trigonal Sn1 Te4 Ti1 (P3m1), (0001) biaxial strain, ε = -1.5% by PBEsol+DMFT => maximum long-time d-shell magnetic moment in the paramagnetic phase 0.098 μB, largest instantaneous d-shell moment m_inst 1.515 μB, QP mass enhancement 1.056